At the r²SCAN+rVV10 level, Na2AgAs (Cmme) shows an energy of formation of -0.36 eV per atom.
At the r²SCAN+rVV10 level, AgGaSe₃Zn (Cm, monoclinic) shows an energy of formation of -0.60 eV per atom.